| crystal | system | functional | IAO charge on the leaving As [e] |
|---|---|---|---|
| transition state 1 in the aqueous-phase In–As scission of the InAs model cluster In(OH)₂(H₂O)-AsH₂ by HBr | 3 further explicit waters, etchant at 1 mol/L, its parts already together, a path on which the metal first binds the new group; at this point: In-Br forms | ωB97M-V/SMD//B3LYP-D4 | -0.13 |